formula, space group, functional, remark, formation energy from the elements [eV atom⁻¹]
Ru5CoAl6, P4/mmm, DFT (LDA), doubtful: it includes the strain energy of another functional's geometry, -0.62